Calculated properties

Sc2SbTe(110) surface (P4/mmm), 8.7 Å thick layer | r2SCAN+SOC | work function Φ 3.5 eV
Rb2VF2Cl4(110) surface (C2/m), 16.8 Å thick layer | HSEsol | CBM depth below vacuum 4.5 eV
Ca3Ag3As2P (P-62m) | revTPSS | volume per atom 21 Å3/atom
magnesium nickel silicide (Mg2NiSi) (P63/mmc) | DFT (r2SCAN) | lattice parameter along the a axis 4.095 Å | c-axis lattice parameter 8.582 Å | ρ_calc 3.608 g/cm3 | ⟨dNN⟩ 2.553 Å | min. internuclear distance 2.364 Å
Sn4Sb3Te (Cmmm), iodine atom occupying a tellurium lattice site, substituted fraction x = 1/4 | hybrid DFT (HSE06) | electronic density of states near the Fermi level (within about 0.4 eV) 0.409 states/eV per atom
titanium chromium nitride (TiCrN) (P4/nmm), (100) slab, 4.4 Å thick layer | MS1 (remark: doubtful) | electronic density of states near the Fermi level (within about 0.2 eV) 0.530 states/eV per atom | DOS spin polarization near EF 27.88 % | largest atomic spin magnetic moment 2.254 Bohr magnetons
ScSbSe (P4/nmm), (110) surface, 10.7 Å film | HISS (remark: doubtful) | work function Φ 3.5 eV
La2TaN3O(100) surface (Immm), 9.9 Å thick layer | HISS | E_vac − E_VBM 3.6 eV
ordered Mg0.5Zn0.5O(001) surface (I41/amd), 4.3 Å thick layer | DFT (PBEsol) | E_surf 0.9 J/m^2
indium copper gallium oxide (InCuGa2O4) (C2/m), neutral gallium-on-copper antisite, 32-atom supercell | DFT (PBEsol) | electronic density of states near the Fermi level (within about 0.4 eV) 0.149 states/eV per atom
AlB2-type ZrB2(10-11) surface, 12.9 Å thick layer | r2SCAN+SOC | E_surf 2.9 J/m^2
alpha-CuInSe2, antimony atom occupying an indium lattice site, doped with 10% antimony | hybrid DFT (HSE06) (remark: doubtful: the step to a band edge, which was taken from another method's bands, may not hold here) | calculated largest spacing between adjacent energy levels near the Fermi level 1.108 eV | calculated energy gap between occupied and unoccupied states 1.108 eV; vs expt.: undoped CuInSe2 (chalcopyrite, I-42d): band gap 1.04 eV (300 K)
Ta-W-Mo compound TaW2Mo4 (Cm), (010) slab, 7.9 Å thick layer | EAM (force field) | E_surf 2.6 J/m^2
hafnium gallium carbide (Hf2GaC) (R-3m), (11-20) slab, 9.8 Å thick layer | DFT (r2SCAN) | ⟨dNN⟩ 2.357 Å | slab thickness between the outermost nuclei 8.063 Å | min. internuclear distance 2.149 Å
ZrPt2S2Se4 (Cm) | rVV10 | hole eff. mass (directional harmonic avg.) 0.576 m0 | Voigt–Reuss–Hill shear modulus 21.88 GPa | Hill Young's modulus EH 55.73 GPa | ν (Hill average) 0.273
beryllium mercury zinc sulfide (BeHgZnS3) (Imm2), (100) slab, 7.4 Å thick layer | DFT (LDA) (remark: doubtful: it includes the strain energy of another functional's geometry) | E_surf 0.5 J/m^2
Mo3SnS6Se2 (P3m1), neutral selenium-on-molybdenum antisite (site 1 of 3), 36-atom supercell | SG4 | electronic density of states near the Fermi level (within about 0.4 eV) 0.139 states/eV per atom
chalcopyrite CuBS2, indium atom occupying a copper lattice site, substituted fraction x = 1/10 | hybrid DFT (HSE06) | ΔE_sub 3.6 eV
ordered InP0.75Sb0.25 (Pmm2), neutral indium-on-antimony antisite, 32-atom supercell | DFT (r2SCAN) | mean outward displacement of first-shell atoms from the defect site -0.031 Å | maximum atomic displacement in the host lattice 0.369 Å
Sc-V-Fe compound ScVFe2 (P4/mmm), (110) slab, 6.2 Å thick layer | PBEsol+SOC (remark: doubtful) | work function Φ 4.1 eV
ordered Cd0.8Zn0.2O (R3m) | DFT (PBEsol) | bulk modulus B 108 GPa
Pd-Au-Cu-Zn compound PdAu2Cu2Zn2 (C2/m), (001) slab, 6.3 Å thick layer | DFT (PBEsol) | E_surf 1.6 J/m^2
molybdenum tungsten oxide (MoW2O8) (Amm2) | DFT (PBEsol) | electronic density of states near the Fermi level (within about 0.4 eV) 0.303 states/eV per atom
Zr-Sc-Fe-Co compound Zr5Sc3Fe2Co6 (C2) | DFT (PBEsol) (remark: doubtful: it relaxed to a cell whose proportions differ from the given one's by over 8%) | electronic density of states near the Fermi level (within about 0.4 eV) 0.718 states/eV per atom | DOS spin polarization near EF 12.52 % | largest atomic spin magnetic moment 0.703 Bohr magnetons | E_mix (ref. Sc4FeCo3 and Zr4FeCo3, both I4/mmm) -25.16 meV/atom
InGaSTe (Pm), neutral indium monovacancy (next to 1 In and 3 Te), 32-atom supercell | DD-RSH-CAM (remark: doubtful) | calculated largest spacing between adjacent energy levels near the Fermi level 0.389 eV | M_tot per cell 1 Bohr magnetons
Al7P3AsSb3 (R3m), nitrogen atom occupying a phosphorus lattice site (site 2 of 3), substituted fraction x = 1/9 | DFT (PBEsol) (remark: doubtful: it relaxed to a cell whose proportions differ from the given one's by over 8%) | ΔE_sub 0.5 eV
monoclinic NiWO4 | hybrid DFT (HSE06) (remark: not the ground state) | min. internuclear distance 1.789 Å
TiV3C2Ge2 (P3m1) | DFT (PBEsol) | electronic density of states near the Fermi level (within about 0.4 eV) 0.600 states/eV per atom
tantalum selenide (Ta2Se3) (P21/m), (110) slab, 11.9 Å thick layer | DFT (LDA) | electronic density of states near the Fermi level (within about 0.2 eV) 0.296 states/eV per atom
ordered Ta0.1Nb0.9(101) surface (P4/mmm), 12.8 Å thick layer | DFT (r2SCAN) | electronic density of states near the Fermi level (within about 0.2 eV) 1.087 states/eV per atom
rubidium potassium technetium oxide (Rb2KTcO4) (I-4), (100) slab, 12.7 Å thick layer | hybrid DFT (HSE06) | calculated min. direct gap 1.846 eV
ordered Cd0.75Zn0.25Te (Pmc21), neutral interstitial copper atom, 32-atom supercell | hybrid DFT (HSE06) | calculated largest spacing between adjacent energy levels near the Fermi level 1.431 eV | calculated energy gap between occupied and unoccupied states 0.000 eV